{"formula": "amorphous Si3N4 with 4.3 NH2 and 4.3 NH per nm²", "case": "reaction [C4H11O3Si]* + Mo(CO)6 → [C4H11O3Si]Mo(CO)5* + CO at a full inhibitor layer of butyltrihydroxysilane (bound by Si(nBu)(OH)3 + NH2* → SiC4H11O3* + NH3; 3.4 per nm²), less one molecule per cell,, 1.16 nm² cell, gas at 10 Pa", "xc": "transition-state theory on r2SCAN+rVV10", "remark": "not checked against measurements; an unconfirmed saddle; its edge-sharing tetrahedra may be unusually reactive; one patch of a glass that a learned potential made; the reference layer relaxed to a lower form; the separated products may be too high; the slab has a lower form; with estimated vibrations", "log10 of the site-normalised net rate (s⁻¹) at 150 °C, parallel reactions not considered": -8.4, "log10 of the site-normalised net rate (s⁻¹) at 250 °C, parallel reactions not considered": -7.0, "log10 of the site-normalised net rate (s⁻¹) at 350 °C, parallel reactions not considered": -6.0}
{"formula": "reaction NH2* → NH* + H* on Mo(110) precovered with 7.1 NH per nm²", "case": "in-plane cell area 1.12 nm²", "xc": "harmonic transition-state theory on rev-vdW-DF2", "remark": "this method missed its lab check on clean surfaces' barriers; the layer rearranges into a higher form than its reference, and a lower one may exist; the layer has a lower arrangement that the search missed; the barrier may be too high, as the path starts above the reactants' lowest state; the layer rearranges into a lower form than its reference; the search may have missed a lower arrangement of the layer", "log10 of the reverse rate constant in s⁻¹ at 300 °C, per site at unit coverages": 3.2}
{"formula": "α-quartz SiO2(10-10) with 7.6 vicinal silanols per nm²", "case": "etch step (*O)3Si(OH) + HF(g) → (*O)3SiF + H2O(g) (HF replacing OH, with a neighbouring group of the surface as the proton's relay), 1.31 nm² cell", "xc": "r2SCAN+rVV10", "ZPE correction to the activation energy from the adsorbed state [eV]": 0.00, "change in zero-point energy from the separated reactants to the transition state [eV]": 0.08, "ΔE_ZPE of adsorption into the pre-reaction state [eV]": 0.08, "zero-point vibrational energy (ZPVE) correction to the reaction energy, with reactants and products at infinite separation [eV]": -0.01}
{"formula": "Ta2Si", "sg": "I4/mcm", "case": "0.2 at.% excess Ta", "xc": "r2SCAN + transition-state theory with r2SCAN vibrations", "remark": "this method missed its lab check on diffusion in compounds; a lower path may exist", "local Arrhenius slope −k_B ∂ln D/∂(1/T) at 300 °C for net-transport, non-tracer D of whole formula units within the basal plane [eV]": 6.50, "common logarithm of the basal-plane net-transport diffusivity (not the tracer value) of whole formula units in cm²/s at 100 °C": -88.2, "common logarithm of the basal-plane net-transport diffusivity (not the tracer value) of whole formula units in cm²/s at 300 °C": -57.6, "common logarithm of the basal-plane net-transport diffusivity (not the tracer value) of whole formula units in cm²/s at 400 °C": -49.1, "basal-plane Arrhenius prefactor of the formula-unit diffusivity for net mass transport, non-tracer [cm²/s]": 0.3, "ΔV* of the net-transport diffusivity of whole formula units (not tracer), in the basal plane [atomic volumes]": 0.81}